Computed values

Q: What does ωB97M-V/SMD//B3LYP-D4 with 12 explicit outer waters give for [GeF3(OH)3]²⁻(aq) (geometry: octahedral, multiplicity: 1)?
A: The total charge on the outer waters from IAO population analysis is -0.47 e.

Q: What does ωB97M-V/SMD//B3LYP-D4 with 12 explicit outer waters give for [MoO3(C2H4NO2)(OH)]²⁻(aq) (trigonal bipyramidal, singlet, ligand bound by 1 amine N; ligand, in any protonation state: glycinate)?
A: The total charge on the outer waters from IAO population analysis is -0.63 e.

Q: What does ωB97M-V/SMD//B3LYP-D4 with 12 explicit outer waters give for aqueous [Zn(C3H10N2)(H2O)4]²⁺ (octahedral, singlet, ligand bound by 2 amine N; ligand, in any protonation state: 1,3-diaminopropane)?
A: The total charge on the outer waters from IAO population analysis is 0.39 e.

Task: estimate the ωB97M-V/SMD//B3LYP-D4 with 12 explicit outer waters result for [Co(NH3)(H2O)5]2+ in water (octahedral coordination, spin quartet).
Answer: total charge on the outer waters from IAO population analysis 0.44 e

Task: estimate the ωB97M-V/SMD//B3LYP-D4 with 12 explicit outer waters result for [In(C6H15NO3)(H2O)3]3+ in water (capped octahedral, singlet, ligand bound by 3 alcohol OH and 1 amine N, protonated at coordinated alcohol O ×3; ligand, in any protonation state: triethanolamine).
Answer: total charge on the outer waters from IAO population analysis 0.73 e

Task: estimate the ωB97M-V/SMD//B3LYP-D4 with 12 explicit outer waters result for [Ga(CHN4)(H2O)5]2+ in water (octahedral, singlet, ligand bound by 1 ring N; ligand, in any protonation state: tetrazolate).
Answer: total charge on the outer waters from IAO population analysis 0.79 e

Q: What does ωB97M-V/SMD//B3LYP-D4 with 12 explicit outer waters give for aqueous [Cu(OH)(H2O)4]⁺ (square pyramidal, doublet)?
A: The total charge on the outer waters from IAO population analysis is 0.22 e.

Task: estimate the ωB97M-V/SMD//B3LYP-D4 with 12 explicit outer waters result for aqueous [Mg(NH3)(OH)(H2O)4]⁺ (octahedral, singlet).
Answer: total charge on the outer waters from IAO population analysis 0.06 e